* Ir(110)/P21/c-HfO2(001)/Ir(110) heterostructure in short circuit, 8 cation planes, same lattice as the polar phase, twofold axis a lying along the polar phase's long axis, fcc Ir electrodes strained onto the film, abrupt monodomain: TASK on r2SCAN+rVV10 geometries (remark: the same calculation in HSE06 missed its lab check) electron barrier (mean of both interfaces) 2.66 eV, hole barrier (mean of both interfaces) 2.83 eV
* w-Al0.67Sc0.33N(0001) capacitor (Pt(111) electrodes, shorted, V = 0), 8 cation planes thick, ordered alloy with zigzag chains of the rarer cation, fcc Pt strained to fit the film, single domain, with 1/3 O added for each outermost cation at its top interface, polarized toward the top interface: RPBE on r2SCAN+rVV10 geometries (remark: the same calculation in HSE06 missed its lab check; an interface reacted) electron barrier (interface that the polarization points away from) 1.45 eV, electron barrier (interface that the polarization points toward) 0.80 eV, hole barrier (interface that the polarization points away from) 1.26 eV, hole barrier (interface that the polarization points toward) 1.91 eV